DFT results

(111)-oriented copper with 9.1 × 10¹⁴ chlorine atoms/cm² added to its bare surface, recoil ejection of Cl from the surface, kick along the outward normal to the Cl atom, which has 3 Cl-Cu bonds to the surface and is outermost, 0.66 nm² cell at 0 K
functional: r2SCAN molecular dynamics
remark: not checked against measurements
outward kinetic energy left to the Cl once it has escaped (estimated after a recoil of 3.021 eV): 0.15 eV
outward kinetic energy left to the Cl once it has escaped (estimated after a recoil of 4.025 eV): 1.20 eV

amorphous HfO2 with 6.7 OH per nm², then modified (added HCl: 0.8 per nm²), recoil ejection of Cl from the surface, kick along the outward normal to the Cl atom, which has 1 Cl-Hf bond to the surface and lies 1.27 Å below the highest atom, 1.19 nm² cell at 0 K
functional: r2SCAN molecular dynamics
remark: not checked against measurements; it probably comes clear as an ion, and the cost of making it neutral is counted; a learned potential made the glass
outward kinetic energy left to the Cl once it has escaped (estimated after a recoil of 6.928 eV): 0.40 eV